Computed values

1. orthorhombic Zn10Fe3 (space group Fmm2): r2SCAN Fe 3d projected DOS at the Fermi level (states/eV per Fe atom) 0.76, Zn 3d projected DOS at the Fermi level (states/eV per Zn atom) 0.008